α-cristobalite SiO$_2$(101) slab with 4.9 single Si–OH groups per square nanometer of surface, reaction O-SiH(NMe2)2* + OH → O-Si(NMe2)2* + H2O (hydrogen abstraction by a radical; following O-H* + SiH(NMe2)3 → O-SiH(NMe2)2* + HNMe2; the grafted Si is bonded to one O of the surface), simulation box cross-sectional area: 1.63 nm2; HSE06-D3(BJ)//r²SCAN+rVV10 (remark: not checked against measurements); reaction energy (from the separated reactants to the separated products) -1.14 eV; reaction energy (from the separated reactants to the adsorbed products, before desorption) -1.36 eV; desorption energy of the gaseous product 0.22 eV
amorphous InGaZnO4 of low density (4.75 g/cm³), Ga atom (bonded to 4 O; 2.93 Å from the defect) at interstitial H (charge -1; as a hydroxyl; nearest metals In at 2.5 Å, Zn at 2.5 Å, In at 2.8 Å, Ga at 2.9 Å and In at 3.0 Å); LAK on r²SCAN geometries (remark: such values missed their lab check; a learned potential made the glass; metals trap two of the electrons, and in HSE06 such forms are almost never as stable as charge +1); quadrupole coupling C_Q of ⁷¹Ga 12.3 MHz